DFT results

the elementary step AlH<sub>3</sub>F* + * → AlH<sub>3</sub>* + F* on Ru(0001) was studied in RPBE//rev-vdW-DF2 (remark: this method puts whole depositions too far uphill), where its surface reaction energy ΔE, each adsorbate in its own cell equals 2.00 eV.
Within r²SCAN, Ni at the Σ9 (114)[1-10] symmetric tilt grain boundary in bcc Mo (substituting on the most open Mo site, one solute atom per 0.84 nm²) (remark: this method missed its lab check) is found to have a solute binding energy relative to a substitutional site in bulk Mo, negative if bound of -0.14 eV.
PCl3 adsorbed on amorphous HfO2 with 6.7 OH per nm² (coverage 0.84 per nm², intact) was studied in rev-vdW-DF2//r2SCAN+rVV10 (remark: not checked against measurements; one small patch, and a learned potential made the glass), where its adsorbate binding energy E<sub>b</sub> (more negative = stronger binding) equals -0.68 eV.
An In atom (bonded to 5 O; 3.08 Å from the defect) at interstitial H (charge +1; as a hydroxyl; nearest metals Ga at 2.2 Å, Zn at 2.3 Å, Zn at 2.4 Å, In at 3.1 Å and Ga at 3.1 Å) in low-density amorphous InGaZnO<sub>4</sub> (4.75 g/cm³) was studied in r²SCAN (remark: not checked against measurements; a learned potential made the glass; includes a lasting rearrangement of the glass; without the cell's charged background, about 0.2 eV higher per unit of positive charge; with the core hole its sign may differ), where its In 1s XPS binding energy shift (initial-state approximation) referenced to the mean of all In sites in the defect-free film equals 0.26 eV and its ΔE<sub>B</sub>(In 1s, initial state) with respect to the same site in the defect-free cell equals 0.01 eV.
Li migration by the interstitial mechanism in alpha-quartz SiO2 (P3221) (path: the lowest for long-range travel along one line, charge +1) was studied in r²SCAN (remark: not checked against measurements), where its ΔP<sub>min</sub>, lowest principal value of the transition-state elastic dipole tensor less the orientational average of the ground-state one (P > 0 for expansion) equals -1.1 eV, its intermediate principal value of the saddle-point elastic dipole tensor relative to the orientation-averaged ground state (positive = expansive) equals -0.7 eV and its max. principal value of the migration dipole tensor, transition state minus orientational average of the ground state (> 0 for expansion) equals 1.5 eV.
Within r²SCAN, a Ga atom (neighbours O at 1.88, 1.90, 1.97, 1.98 and 2.04 Å; nearest metal Ga at 2.89 Å; 2.86 Å from the defect) at interstitial H (charge 0; as H on metal; nearest metals Ga at 2.2 Å, Ga at 2.9 Å, In at 3.1 Å, Ga at 3.3 Å and Ga at 3.3 Å) in non-crystalline In-Ga oxide of metal composition In:Ga = 1:5 (remark: a learned potential made the glass; the structure isn't a minimum in HSE06; this method's Ga and In couplings were 30 to 70% too small in two measured radicals; the isotropic part lacks core polarization; this form is never the stable one in HSE06) is found to have an a<sub>iso</sub> for ⁶⁹Ga of -12.2 MHz, a smallest-magnitude principal value of the ⁶⁹Ga hyperfine tensor of -11.6 MHz, a ⁶⁹Ga hyperfine tensor eigenvalue of second-largest magnitude of -12.5 MHz and a ⁶⁹Ga HFC tensor principal value of greatest magnitude of -12.7 MHz.
oxygen transfer from adsorbed HCHO to the Si-terminated (10-11) surface of hexagonal MoSi<sub>2</sub> to form adsorbed CH<sub>2</sub> was studied in optB88-vdW//rev-vdW-DF2 (remark: not checked against measurements), where its surface reaction energy ΔE, each adsorbate in its own cell equals -1.09 eV.
Cu self-diffusion along the Σ7 (321)[-111] symmetric tilt grain boundary in fcc Cu was studied in PBEsol (remark: the same calculation in r2SCAN missed its lab check), where its Cu monovacancy formation energy equals 0.37 eV and its Cu self-interstitial formation energy equals 0.52 eV.
Within r2SCAN-D4/SMD//B3LYP-D4 with no outer waters, the formation of [As(H<sub>3</sub>SiO<sub>4</sub>)(OH)<sub>2</sub>] and H<sub>2</sub>O from [As(OH)<sub>3</sub>] and H<sub>4</sub>SiO<sub>4</sub> in aqueous solution (ligand, in any protonation state: silicate) (remark: not checked against measurements, and ωB97M-V/SMD's mean absolute error on binding constants is 8.1 log units) is found to have a common logarithm of the reaction equilibrium constant at 25 °C of -1.4.
Within r²SCAN, As on the Si site (As<sub>Si</sub>) in β-trisilicon tetranitride (P6<sub>3</sub>/m, No. 176) (in the q = -1 charge state) is found to have a QTAIM charge of a single Si atom 3.7 Å away from the defect centre of 3.07 e, a QTAIM charge of a single N atom 4.0 Å away from the defect centre of -2.32 e, a 2-atom average of the N net atomic charge (Bader) at 4.9 Å from the defect center of -2.32 e and a QTAIM charge of a single N atom 5.2 Å away from the defect centre of -2.32 e.
the aqueous cleavage of the Si-C bond of Si(OSiH3)(OH)2-CH3 (a cluster model of a low-k organosilicate) by acid hydrolysis with H3O⁺ (3 further explicit waters, etchant at 1 mol/L, dissociative path) was studied in ωB97M-V/SMD//B3LYP-D4 (remark: this method missed its lab check; no saddle was found, so a constrained structure stands in for it; probably too high, as the hydronium must stay beside the bond), where its electronic energy of the second transition state relative to the separated reactants (Si-O forms and H transfer) equals 112.5 kJ/mol.
Within PBE0-D3(BJ)//ωB97X-D3(BJ), gaseous CF2=C=CF2 (name: tetrafluoroallene) is found to have a vertical ionization potential of 10.86 eV and an adiabatic ionization energy of 9.92 eV.
the gas-phase dissociative ionization e⁻ + InCl3(NHMe2) → InCl2(NHMe2) + Cl⁺ + 2 e⁻ was studied in r2SCAN-D4//ωB97X-D3(BJ) (remark: not checked against measurements), where its 0 K thermochemical threshold energy equals 17.01 eV.
the gas-phase dissociative ionization e⁻ + InH2Me → InHMe⁺ + H + 2 e⁻ was studied in PBE0-D3(BJ)//ωB97X-D3(BJ) (remark: not checked against measurements), where its 0 K thermochemical threshold energy equals 9.13 eV.
An H atom (neighbours Zn at 1.71 Å (which has 4 O), In at 1.87 Å (4 O); nearest O at 2.70 and 2.76 Å) at an O vacancy holding two H (charge 0; as two H on metals; the missing O was bonded to 2 In and 2 Zn; nearest metals In at 2.1 Å, Zn at 2.2 Å, Zn at 2.3 Å, In at 2.3 Å and Zn at 3.3 Å) in amorphous In-Zn oxide (In:Zn = 2:1) was studied in HSE06 on r2SCAN geometries (remark: such values missed their lab check, which had only other elements; a learned potential made the glass), where its ²H quadrupolar coupling constant (C_Q) equals 0.079 MHz and its η (EFG) equals 0.09.
Within r2SCAN+rVV10, acetic acid adsorbed on Si0.5Ge0.5(100)-(2×1), with one H on each dimer atom (intact molecule, surface coverage 0.82 nm^-2) (remark: one random arrangement of the alloy; at best metastable, as a reacted form is lower in r2SCAN+rVV10) is found to have an E<sub>def</sub>,surf of 0.01 eV, a distortion energy of the adsorbate, E<sub>dist</sub>,ads of 0.01 eV, an interaction energy of the strained adsorbate and surface in the distortion/interaction analysis of -0.40 eV and a nonlocal correlation contribution to the adsorption energy (dispersion) of -0.21 eV.
Within HSE06, Ni on the B site (Ni<sub>B</sub>) in cubic boron monoarsenide (F-43m, No. 216) (remark: this method missed its lab check on levels) is found to have an emission FWHM at 300 K for electron capture in charge state 0 of 0.26 eV.
A surface Ni atom (bonded to 4 Si, and to Mo of the adsorbate; 0.1 Å below the adsorbate-free surface's top heavy atom) beside reacted MoF6 (split into F4Mo (on Ni and Si) and 2 × F (on Si)) on bare NiSi(010), in the setting Pnma, whose b is the shortest axis (coverage 0.89 per nm²) was studied in r2SCAN ΔSCF on r2SCAN+rVV10 geometries (remark: its lab check passed, but had no case like this; the thin slab distorts; the surface is metastable, as it has a lower form; other products may be lower), where its ΔBE(Ni 2p3/2) vs. the substrate peak equals -0.85 eV, its Ni 2p3/2 initial-state shift vs. the substrate line equals -0.79 eV and its Ni 2p3/2 core-level shift from the substrate line (final-state part only) equals -0.06 eV.
SiCl4 adsorbed on hydroxylated hexagonal La2O3(0001), with 10.0 OH per nm² (coverage 0.83 per nm², reacted: split into SiCl3 (on O) and Cl (on La), 1 Si-Cl bond opened) was studied in HSE06-D3//r2SCAN+rVV10 (remark: not checked against measurements; one of several forms of this termination; the surface is metastable, as it has a lower form; other products may be lower), where its ΔE<sub>ads</sub>, reactive, from the gas phase (exothermic < 0) equals -3.46 eV.
The initial uptake of tricarbonyl(2,3-dimethylbutadiene)ruthenium after the inhibitor 3-hexyne (100 Pa; a full layer wherever it stays) on clean TiN(100) vs. amorphous Si<sub>3</sub>N<sub>4</sub> (4.3 NH<sub>2</sub>/nm², 4.3 NH/nm²) (precursor supplied at 10 Pa) was studied in transition-state theory on rev-vdW-DF2//r2SCAN+rVV10 (no better than guessing on published processes) (remark: this method missed its lab check on sticking probabilities; first steps on ideal surfaces, not a film's selectivity; one patch of a glass that a learned potential made; the limits are for a further step that takes 1 s or no time; the slab has a lower form; this approach missed its lab check on selectivity; uptake on TiN(100) is rough), where its lower limit of the base-10 logarithm of the rate of uptake on TiN(100) relative to that on Si<sub>3</sub>N<sub>4</sub> at 150 °C equals 15.7, its lower limit of the base-10 logarithm of the rate of uptake on TiN(100) relative to that on Si<sub>3</sub>N<sub>4</sub> at 250 °C equals 12.1, its lower limit of the base-10 logarithm of the rate of uptake on TiN(100) relative to that on Si<sub>3</sub>N<sub>4</sub> at 350 °C equals -14.6, its upper limit of log10 of the uptake rate on TiN(100) over that on Si<sub>3</sub>N<sub>4</sub> at 150 °C equals 17.1, its upper limit of log10 of the uptake rate on TiN(100) over that on Si<sub>3</sub>N<sub>4</sub> at 250 °C equals 13.4 and its upper limit of log10 of the uptake rate on TiN(100) over that on Si<sub>3</sub>N<sub>4</sub> at 350 °C equals -8.8.
Within PBEsol, Zn and Si co-doped wurtzite AlN (16.7% and 16.7% of cation sites, respectively) (cell and ions relaxed to zero stress, single Al<sub>32</sub>Zn<sub>8</sub>Si<sub>8</sub>N<sub>48</sub> SQS cell) is found to have a √(C<sub>33</sub>^D/ρ) of 10.02 km s⁻¹.
(1-ethyl-1,4-cyclohexadiene)(ethylbenzene)ruthenium adsorbed on a full inhibitor layer of trimethoxy(propyl)silane (bound by Si(nPr)(OMe)3 → SiC5H13O2* + CH3O*; 1.7 per nm²) on clean TiN(100) surface (in-plane cell area 1.78 nm², pressure of the gas 10 Pa) was studied in transition-state theory on rev-vdW-DF2//r2SCAN+rVV10 (remark: not checked against measurements; its electronic state is in doubt; with estimated vibrations), where its log10 of the fractional coverage of physisorbed or chemisorbed intact molecules in equilibrium with the gas at 250 °C, not counting reactions equals -10.3.
A (011)-oriented surface of zirconium disilicide (ZrSi<sub>2</sub>) (Cmcm, No. 63) (outer planes as cut: Zr/Si2/Zr/Si at depths of 0.0/0.5/1.0/1.2 Å, axes: 3.7 × 14.8 × 3.7 Å) was studied in r2SCAN+rVV10//rev-vdW-DF2 (remark: not checked against measurements), where its surface energy γ (at mid-range chemical potentials) equals 2.03 J m-2.
SiClF<sub>3</sub> on the Si-terminated PtSi(011) surface (axes b < a < c) was studied in optB88-vdW//rev-vdW-DF2 (remark: the same calculation in rev-vdW-DF2 missed its lab check), where its adsorption energy ΔE<sub>ads</sub> (exothermic negative) equals -0.37 eV and its ΔE<sub>form</sub> (ref. HF(g), SiH<sub>4</sub>(g), HCl(g), H<sub>2</sub>(g)) equals -5.19 eV.